Calculated properties

[r²SCAN+rVV10] clean Ru(0001) surface, reaction Ir(MeCp)(chd) → C12H14Ir* + H* (by C-H scission; Ir(MeCp)(chd) = (1,3-cyclohexadiene)(methylcyclopentadienyl)iridium), surface cell area 1.01 nm² (remark: crowded by its periodic images): C-H distance at the transition state (a bond that the reaction breaks) = 1.55 Å, lower bound on the transition state's imaginary frequency = 821 cm-1
[r²SCAN+rVV10] clean (001) surface of C54-type TiSi2, reaction HfCp(OMe)3 → C8H13HfO3* + H* (by C-H scission; HfCp(OMe)3 = (cyclopentadienyl)trimethoxohafnium), surface cell area 1.57 nm² (remark: other bonds change too; the slab has a lower form): C-H distance at the transition state (a bond that the reaction breaks) = 1.55 Å, lower bound on the transition state's imaginary frequency = 1128 cm-1, zero-point correction to the transition-state energy (relative to the separated reactants) = -0.11 eV